Q: What does r²SCAN give for an In atom (bonded to 5 O; 3.95 Å from the defect) at interstitial H (charge -1; as a hydroxyl; nearest metals Zn at 2.3 Å, Zn at 2.4 Å, In at 2.5 Å, Ga at 2.6 Å and Ga at 2.8 Å) in In-Ga-Zn oxide (amorphous, 1:1:2 metal atomic ratio) (remark: such values missed their lab check, which had only other elements; a learned potential made the glass; it may ionize in a larger cell; metals trap two of the electrons, and in HSE06 such forms are almost never as stable as charge +1; the sign means little, as η is near 1)?
A: The quadrupole coupling C_Q of ¹¹⁵In is -134 MHz and the field-gradient asymmetry η is 0.97.